Crystal, Symmetry, Theory, Mean atomic volume [Å3/atom]
Y4RuZn3, Pmmm, r²SCAN, 21.8
GaCuRh₂Sc₄, R3̄m, r²SCAN, 17.2
Ba₈As₅At, I4̄, r²SCAN+rVV10, 36.3
CsRbCo2Cl8, P-1, r²SCAN+U+rVV10, 30.5
Ag₁₂Sb₄S₁₃, I4̄3m, r²SCAN, 24.1
PaCs₂I₄Cl₂, C2/m, r²SCAN+rVV10, 41.7
C₇H₃Cl₂N, C2/m, r²SCAN+rVV10, 12.8
ScAmB₂O₆, R3̄, r²SCAN, 11.5